At the HSE06 hybrid DFT level, Bi₂Ti₄Sb₅As [Amm2] shows an electronic DOS in a window of about ±0.4 eV centered on the Fermi energy of 0.274 states/eV per atom and a formation energy referenced to the Fmm2 phases of Ti₂BiSb₃ and Ti₂BiAs₃ of 11.48 meV atom⁻¹.
At the DFT (PBEsol) level, MoCaO₄ [Cmcm] (cell parameters taken from SrMoO₄) shows a mean nearest-neighbor separation of 1.890 Å and a ⟨dNN⟩ (Ca site, 8-fold coordination) of 2.603 Å.